[DFT-PBEsol] FeCoAs4 (P2/m): near-E_F spin polarization = 15.73 %, maximum site-projected spin moment = 0.270 μB
[BEEF-vdW] orthorhombic Pd13Au3 (Amm2, no. 38), substitutional Ni impurity at the Pd site (site 1 of 7), 1 out of 26 (remark: doubtful): near-E_F spin polarization = -21.73 %, M_tot per cell = 7.518 μB
[DFT-PBEsol] hexagonal Eu2Ag2PAs (P-6m2, no. 187): near-E_F spin polarization = 97.40 %, maximum site-projected spin moment = 6.576 μB
[DFT-r2SCAN] (010) orthorhombic FeNi5 surface (Cmmm, no. 65), thickness t = 10.4 Å (remark: doubtful): near-E_F spin polarization = -76.41 %
[DFT-r2SCAN] (001) tetragonal MnCo8 surface (I4/mmm, no. 139), thickness t = 3.5 Å: near-E_F spin polarization = -54.08 %, maximum site-projected spin moment = 4.050 μB
[DFT (LDA)] CoPt, thin (001)-oriented layer, thickness of about 7 Å, with substitution of the outermost Pt by Rh: near-E_F spin polarization = -14.54 %, maximum site-projected spin moment = 1.671 μB
[DFT-r2SCAN] tetragonal WFe2Al (P4/mmm, no. 123), substitutional Sn impurity at the Al site, 1 out of 8 (remark: doubtful): near-E_F spin polarization = 0.19 %, M_tot per cell = 0.467 μB, maximum site-projected spin moment = 2.202 μB
[DFT-r2SCAN] tetragonal Hf5Fe4Ga (P4/mmm, no. 123) (remark: doubtful): near-E_F spin polarization = 23.05 %, G_VRH = 67.93 GPa, VRH-averaged elastic modulus E = 162.2 GPa, elastic modulus C11 = 173.0 GPa, elastic modulus C12 = 31.38 GPa, elastic modulus C13 = 52.28 GPa
[HISS] monoclinic Hf2Zr2Co2In5 (P2/m, no. 10), neutral Co antisite on the In site (next to 1 Co, 4 Hf, 5 In and 2 Zr), cell size N_atoms = 33: near-E_F spin polarization = 24.41 %, M_tot per cell = 7.399 μB, maximum site-projected spin moment = 2.001 μB
[DFT-PBEsol] C15 YbFe2 (remark: 4f moments left out): near-E_F spin polarization = -32.30 %, maximum site-projected spin moment = 1.676 μB
[HLE17] cubic Sr2FeNiO6 (Fm-3m, no. 225) (remark: doubtful): near-E_F spin polarization = -47.95 %
[WC] (110) tetragonal TiAu3Zn2 surface (P4/mmm, no. 123), thickness t = 8.6 Å (remark: doubtful): near-E_F spin polarization = 8.20 %
[DFT-HSE06] (100) tetragonal YMnNiGe2 surface (I-4m2, no. 119), thickness t = 6.0 Å (remark: doubtful): near-E_F spin polarization = 5.57 %
[DFT-r2SCAN] rhombohedral CaHf4S8 (R-3m, no. 166), substitutional Mo impurity at the Hf site (site 1 of 2), 1 out of 8: near-E_F spin polarization = -24.34 %
[DFT-r2SCAN] CoPdNi2 (P4/mmm), (110) surface, 3.6 Å film (remark: doubtful): near-E_F spin polarization = -70.95 %
[r²SCAN+rVV10] TiIrCoAl (F-43m), Cu substituting for Ir, 1 in 8 (remark: doubtful: the average over energy may be far from the value at the Fermi level itself, and can even change the other way): near-E_F spin polarization = 60.45 %